Calculated properties

We ran vdW-DF-cx on CaHfO3 (R-3) and found that its energy relative to the Imma structure is 20.28 meV/atom.